First-principles data

1. the reaction Mo((CH3)3CN)N* → MoN* + (CH3)3CN* on Mo/N-terminated β-Mo2N(001): harmonic transition-state theory on RPBE//rev-vdW-DF2 log10 of the backward rate constant in s⁻¹ (300 °C, per site at unit coverages) 7.7
2. Cl-transfer step from adsorbed MoOCl$_3$ to the Mo(111) surface, MoOCl$_3$* → MoOCl$_2$* + Cl*: harmonic transition-state theory on r2SCAN+rVV10//rev-vdW-DF2 (remark: the same calculation in rev-vdW-DF2 missed its lab check on barriers; it probably has a faster way to split; no saddle, as the path falls straight to the products; a reactant or product has no intact minimum; further bonds break past the saddle) log10 of the backward rate constant in s⁻¹ (300 °C, per site at unit coverages) 3.4